Task: estimate the HSE06@PBE result for WMoSe3Te [P3m1] (at 1.5 GPa).
Answer: computed min. direct gap 1.853 eV